Calculated properties

Within PBEsol, ZrNiAl (space group P6̄2m) is found to have a density of 6.29 g/cm³ and a states at Fermi level of 0.40 per eV per atom.

Within r2SCAN, Cs₂CaYI₆ (space group P6̄m2) is found to have a density of 4.19 g/cm³, an energy above competing phases of 23 meV/atom and a cohesive energy of 3.23 eV/atom.

CuAuF₅ (space group P1̄) was studied in r2SCAN, where its density equals 6.17 g/cm³, its energy above competing phases equals -2 meV/atom and its cohesive energy equals 3.14 eV/atom.

CaP2N4 (space group I-4) was studied in r2SCAN, where its density equals 3.12 g/cm³, its energy above competing phases equals -189 meV/atom and its cohesive energy equals 5.00 eV/atom.

WMn2B2 (space group P42/mnm) was studied in r2SCAN, where its density equals 10.56 g/cm³, its energy above competing phases equals 42 meV/atom, its cohesive energy equals 5.72 eV/atom and its states at Fermi level equals 0.30 per eV per atom.

WRhB₃ (space group P6₃mc) was studied in r2SCAN, where its density equals 10.69 g/cm³, its energy above competing phases equals 165 meV/atom, its cohesive energy equals 6.61 eV/atom and its states at Fermi level equals 0.30 per eV per atom.

Ba2Lu2Be2O7 (space group R-3m) was studied in PBE, where its density equals 4.70 g/cm³, its energy above competing phases equals 162 meV/atom and its cohesive energy equals 6.02 eV/atom.

RbSn (space group C2/c) was studied in PBE, where its density equals 3.72 g/cm³, its energy above competing phases equals 6 meV/atom and its cohesive energy equals 2.26 eV/atom.

Within r2SCAN, Li₃In₂ (space group R3̄m) is found to have a density of 4.39 g/cm³, an energy above competing phases of -8 meV/atom, a cohesive energy of 2.28 eV/atom and a states at Fermi level of 0.20 per eV per atom.

Within r2SCAN, LaReN₃ (space group Pm3̄m) is found to have a density of 9.90 g/cm³, an energy above competing phases of -76 meV/atom and a states at Fermi level of 0.20 per eV per atom.

Within PBE, TiMnH₇ (space group R3m) is found to have a density of 3.30 g/cm³, an energy above competing phases of 138 meV/atom and a cohesive energy of 2.82 eV/atom.

C14 HfFe₂ was studied in r2SCAN, where its density equals 11.06 g/cm³, its energy above competing phases equals 12 meV/atom, its cohesive energy equals 5.47 eV/atom and its states at Fermi level equals 0.52 per eV per atom.

Within r2SCAN, CsCo₂F₇ (space group P4/mbm) is found to have a density of 4.31 g/cm³, an energy above competing phases of 25 meV/atom and a cohesive energy of 3.98 eV/atom.

Li₄AlSbO₆ (space group C2) was studied in r2SCAN, where its density equals 4.25 g/cm³, its energy above competing phases equals -10 meV/atom and its cohesive energy equals 4.81 eV/atom.

Within r2SCAN, La₂MgO₄ (space group Cmce) is found to have a density of 6.32 g/cm³, an energy above competing phases of 35 meV/atom and a cohesive energy of 6.44 eV/atom.

Within r2SCAN, Lu₅Os₃Ir₈B₂ (space group Amm2) (spin-unpolarized) is found to have a density of 17.37 g/cm³, a cohesive energy of 7.14 eV/atom and a states at Fermi level of 0.624 per eV per atom.

Within r2SCAN+U, CoMn₂F₆ (space group P1̄) is found to have a density of 4.12 g/cm³ and an energy above competing phases of 81 meV/atom.

Within PBE, MgMnF₆ (space group Fm3̄m) is found to have a density of 2.86 g/cm³, an energy above competing phases of 7 meV/atom and a cohesive energy of 4.34 eV/atom. Experiment gives MgMnF6 (LiSbF6 type, R-3) a density of 3.39 g/cm³ (X-ray density).

KCrO2 (space group P63mc) was studied in PBE, where its density equals 4.15 g/cm³, its energy above competing phases equals 50 meV/atom and its cohesive energy equals 4.55 eV/atom.

Within r2SCAN, Hf₂VN₃ (space group P3̄m1) is found to have a density of 11.39 g/cm³, a cohesive energy of 6.98 eV/atom and a states at Fermi level of 0.26 per eV per atom.

Co₅Ni₃ (space group P6₃/mmc) was studied in r2SCAN, where its density equals 9.18 g/cm³, its energy above competing phases equals 27 meV/atom, its cohesive energy equals 4.69 eV/atom and its states at Fermi level equals 0.97 per eV per atom.

Within r2SCAN+rVV10, Cs₂NaYBi₂ (space group P4̄m2) is found to have a density of 5.28 g/cm³, an energy above competing phases of 29 meV/atom and a cohesive energy of 2.77 eV/atom.

hexagonal Tm₂O₃ was studied in r2SCAN, where its density equals 10.05 g/cm³ and its energy above competing phases equals 68 meV/atom. Experiment gives Tm2O3 (Ia-3) a density of 8.9 g/cm³.

Li₃I₂Br (space group P4₂/mmc) was studied in PBE, where its density equals 2.56 g/cm³, its energy above competing phases equals 45 meV/atom and its cohesive energy equals 2.78 eV/atom.